Pt8SrBaB2 [P6/mmm], neutral antisite Pt on the B sublattice, 36-atom supercell, elemental reference states by r2SCAN+D3(BJ) (remark: doubtful: it includes the strain energy of another functional's geometry) -> E_form 3.00 eV
CuAsO2, neutral O monovacancy in a sheet, 32-atom supercell, elemental reference states by GGA-PBEsol -> E_form 3.45 eV
ordered GaAs0.25Sb0.75 [P-4m2], neutral Cu interstitial, 32-atom supercell, elemental reference states by HSE (remark: doubtful: it includes the strain energy of another functional's geometry) -> E_form 1.74 eV
WBi2O6 [P4_2/mnm], neutral H interstitial, 36-atom supercell, elemental reference states by HSE (remark: doubtful: it includes the strain energy of another functional's geometry) -> E_form 2.27 eV
Ga8P5Sb3 [R3], neutral P-on-Ga antisite (next to 2 P and 2 Sb), 32-atom cell, from the pure elements by PET-OMat-S (machine-learned potential) -> E_form 1.19 eV
Ga2Os [Fddd], neutral antisite Ga on the Os sublattice, gallium-rich, 36 atoms/cell by HSE (remark: doubtful: it includes the strain energy of another functional's geometry) -> E_form 2.97 eV
Ta3Cu [Pm-3n], neutral Ta-on-Cu antisite, 32-atom cell, Ta-rich by GGA-PBEsol -> E_form -0.27 eV
Ga3Pd4Ge [R3], neutral Ge monovacancy, 32-atom supercell, elemental reference states by r²SCAN -> E_form 1.04 eV
Ti8N4O [P-4m2], neutral N monovacancy (site 3 of 3), 26-atom supercell, elemental reference states by GGA-PBEsol -> E_form 4.21 eV
NbRh2Pt [P4/mmm], neutral Pt vacancy, 32-atom cell, from the pure elements by PET-OMat-S (machine-learned potential) -> E_form 3.00 eV
SnAlTi4C2 [P-6m2], neutral Al monovacancy, 32-atom supercell, elemental reference states by AM05 (remark: doubtful: it includes the strain energy of another functional's geometry) -> E_form 3.06 eV
In3RuY2 [P6_3/mmc], neutral antisite In on the Ru sublattice, 36-atom supercell, elemental reference states by PET-MAD-S 1.6 (machine-learned potential) -> E_form -0.02 eV
Cu2TiHfGe4 [P4mm], neutral Ti monovacancy, 32-atom supercell, elemental reference states by optPBE-vdW (remark: doubtful: it includes the strain energy of another functional's geometry) -> E_form 2.68 eV
InNaSeTe [Cc], neutral Se monovacancy, 32-atom supercell, elemental reference states by GGA-PBEsol -> E_form 1.57 eV
MoW2S5Te [P3m1], neutral Mo monovacancy, 36-atom supercell, elemental reference states by SCAN+rVV10 (remark: doubtful: it includes the strain energy of another functional's geometry) -> E_form 6.79 eV
As8Te3 [C2/m], neutral As monovacancy (site 4 of 4), tellurium-rich, 33 atoms/cell by rev-vdW-DF2 -> E_form 1.64 eV
Ru3MoV2 [P4/mmm], neutral Mo monovacancy, 24-atom supercell, elemental reference states by PET-OMAD-S (machine-learned potential) -> E_form 2.19 eV
Ti4NiAgAl6 [Imm2], neutral O interstitial, 24-atom cell, from the pure elements by HSE (remark: doubtful: it includes the strain energy of another functional's geometry) -> E_form -2.62 eV
Co3Hf2Si4 [P2_1/c], neutral Hf monovacancy, 36-atom supercell, elemental reference states by GGA-PBEsol -> E_form 3.93 eV
Sn2Ge6Se7Te [Pm], neutral Ge vacancy (site 3 of 6), 32-atom cell, from the pure elements by r2SCAN+rVV10+SOC (remark: doubtful: it includes the strain energy of another functional's geometry) -> E_form 1.87 eV
Zn5MgSeTe5 [P3m1], neutral Te monovacancy (site 5 of 5), 36-atom supercell, elemental reference states by PET-OMat-S (machine-learned potential) -> E_form 3.11 eV
Ga2Se3 [I4_1md], neutral antisite Se on the Ga sublattice, gallium-rich, 40 atoms/cell by GGA-PBEsol -> E_form 3.81 eV
Cd6SeTe5 [P1], neutral O interstitial, 24-atom supercell, elemental reference states by MACE-MPA-0 (machine-learned potential) -> E_form -0.24 eV
BiBa7Sb2O2 [I4/mmm], neutral Ba monovacancy (site 2 of 3), 24-atom supercell, elemental reference states by GAM (remark: doubtful: it includes the strain energy of another functional's geometry) -> E_form 0.65 eV
Y3LaAs4 [Cmmm], neutral antisite Y on the La sublattice, 32-atom supercell, elemental reference states by HSE (remark: doubtful: it includes the strain energy of another functional's geometry) -> E_form -0.03 eV
LiH2N, neutral H monovacancy in a sheet, 48-atom supercell, elemental reference states by r²SCAN -> E_form 2.35 eV
Sn4AsTe2S [P2/m], neutral Sn self-interstitial, 32-atom supercell, elemental reference states by r²SCAN -> E_form 1.46 eV
Pd3Fe [I4/mmm], neutral antisite Fe on the Pd sublattice (site 3 of 3), palladium-rich, 32 atoms/cell by GGA-PBEsol -> E_form 0.56 eV
Al2PdPt8 [P-1], neutral Pt monovacancy (site 4 of 4), 33-atom supercell, elemental reference states by HSE (remark: doubtful: it includes the strain energy of another functional's geometry) -> E_form 1.55 eV
Al4Ni2PtRu [P4mm], neutral Al monovacancy (next to 6 Al, 4 Ni and 4 Pt), 32-atom supercell, elemental reference states by HSE (remark: doubtful: it includes the strain energy of another functional's geometry) -> E_form 2.00 eV
Ca2HfZrSb4 [P2/m], neutral Sb-on-Hf antisite, 32-atom cell, from the pure elements by rSCAN (remark: doubtful: it includes the strain energy of another functional's geometry) -> E_form 2.36 eV
Mn4MoV [F-43m], neutral vanadium monovacancy, 24-atom supercell, elemental reference states by MACE-MPA-0 (machine-learned potential) -> E_form 3.54 eV